DFT results

compound; symmetry; system; theory; result
triclinic InGaAs2; P1; -; GGA-PBEsol; "lattice constant a 4.154 Å; lattice constant b 7.222 Å; lattice constant c 10.99 Å"
CdI2-type MgI2; P-3m1; Se at the I position, 1/18 substitution; r²SCAN+D3(BJ); "lattice constant a 4.151 Å; lattice constant c 6.852 Å; mean distance from the doped site to its 3 nearest neighbours 2.646 Å; change in volume per atom -0.621 %"